{"formula": "aluminum nitride (AlN)", "case": "S-on-N substitution adjacent to a Ti-on-Al substitution (S_{N}–Ti_{Al}), charge 0, spin 1, about C3v symmetry, nucleus: N with 3 Al at 1.84 to 1.86 Å and 1 Ti at 2.04 Å, 2.04 Å from the atom with the most spin, mean of 3 alike", "xc": "HSE06", "¹⁴N isotropic hyperfine coupling constant [MHz]": -1.80, "¹⁴N anisotropic hyperfine constant b (A∥ = a + 2b) [MHz]": 0.84, "¹⁴N NQCC [MHz]": -0.90, "asymmetry parameter of the electric-field-gradient (EFG) tensor": 0.44, "Voronoi spin population of the atom [electrons]": 0.039, "integrated s spin density inside the atomic PAW sphere [electrons]": -0.001}